First-principles data

## Zr2InN (R3m, rhombohedral)
MS-B86bl results
ΔHf: -1.07 eV atom⁻¹

## Cu2TlAlSe4 (I-4)
hybrid DFT (HSE06) results
ΔHf: -0.56 eV atom⁻¹